First-principles data

Within SCAN+rVV10, the (100) Ba2 Ir1 O4 surface (I4/mmm) (t_film = 6.0 Å) is found to have an electronic DOS in a window of about ±0.2 eV centered on the Fermi energy of 0.804 states/eV per atom. Within DFT-PBEsol, TiAlO3 (Pnma) is found to have a volume per atom of 9.0 Å3/atom. Au1 Ba2 O4 (I4/mmm) was studied in r²SCAN+D3(BJ) (remark: doubtful: it includes the strain energy of another functional's geometry), where its E_form equals -1.91 eV per atom. Rb2NaIrBr6 (P-3m1) was studied in MS0 (remark: doubtful: it includes the strain energy of another functional's geometry), where its E_form equals -1.28 eV per atom. Within AM05, N substituting for C in Ni3C (R-3c) (1 in 8) (remark: doubtful: it includes the strain energy of another functional's geometry) is found to have an energy of substitution of -0.43 eV. Within DFT-HSE06, the (010) Au1 Ga1 Se2 surface (Pna21) (t_film = 12.8 Å) is found to have a calculated E_g (direct) of 2.532 eV. Cr2 Pt4 Rh3 (C2/m) was studied in DFT-PBEsol (remark: not the ground state), where its electronic DOS in a window of about ±0.2 eV centered on the Fermi energy equals 1.207 states/eV per atom, its spin polarisation near the Fermi level equals 14.13 %, its Voigt–Reuss–Hill shear modulus equals 141.0 GPa, its Young's modulus (Voigt–Reuss–Hill average) equals 355.8 GPa, its maximum site-projected spin moment equals 1.785 Bohr magnetons and its Poisson's ratio (Hill) equals 0.262. A Hf-for-vanadium substitution (Hf(V)) (site 1 of 2) in C3 Nb1 Ta1 V1 (P3m1) (x_Hf = 25%) was studied in r²SCAN+SOC, where its electronic DOS in a window of about ±0.4 eV centered on the Fermi energy equals 0.369 states/eV per atom. Within DFT-r2SCAN, the (100) Co1 Rh1 Sc1 Si2 surface (I-4m2) (t_film = 5.8 Å) is found to have a surface energy γ of 2.28 J m⁻². A two-dimensional (2D) nanosheet of Mo1 S1 Se3 W1 (P21/m) (layer count 1) was studied in HSE06+D3, where its average nearest-neighbor distance equals 2.447 Å, its geometric thickness (center to center of the outermost atoms) equals 3.367 Å, its cell length a equals 3.237 Å and its unit-cell parameter b equals 5.600 Å. The (001) surface of Ta5NbMo6 (Immm) (6.8 Å film) was studied in r²SCAN+SOC, where its E_vac − E_F equals 4.74 eV. Within vdW-DF3-opt1, Cd1 Se2 Te2 Zn3 (R3m) is found to have a calculated bandgap energy of 0.36 eV. Sb4SiSe8 (F-43m) was studied in DFT-r2SCAN, where its E_form equals -0.31 eV per atom. Mo4 S7 Se1 (P3m1) was studied in r²SCAN+D3(BJ), where its cell length a equals 3.185 Å and its length of lattice vector c equals 24.81 Å. Neutral antisite Al on the Au sublattice (Al(Au)) (5-fold site) in Al1 Au3 Ca2 Zn4 (P-4m2) (30-site supercell) was studied in DFT-HSE06, where its electronic DOS in a window of about ±0.4 eV centered on the Fermi energy equals 0.357 states/eV per atom. Within DFT-PBEsol, Al4 As2 B5 Ga1 P8 (Cm) (remark: doubtful: it relaxed to a cell whose proportions differ from the given one's by over 8%) is found to have an E_form of -0.15 eV per atom.